Simulation summary

magnesium and tungsten co-doped tetragonal-phase ZrO$_{2}$ (P42/nmc), at 3.12% and 3.12% of cation sites, respectively, stress-free, one quasi-random Zr30MgWO64 cell by r2SCAN+rVV10 (remark: this method missed its lab check) → energy relative to the polar Pca21 phase 15.9 meV per formula unit